Compound, Space group, Theory, Result
Sr2BiScO6, P21/c, "r2SCAN, of the electrons alone, at long wavelengths", optical anisotropy Δn 0.009; refraction index 2.102
Ti6C5, P3112, r2SCAN, modulus of rigidity 173 GPa; elastic modulus (E) 410 GPa
Ta3Au2C2, P63/mmc, r2SCAN, bulk modulus K 216 GPa
KAg23Ni7InF48, P1, r2SCAN+U, mass per unit volume 6.04 g/cc; signed distance to the hull of all other phases (positive above) 19 meV atom⁻¹; DOS(EF) 0.19 per eV per atom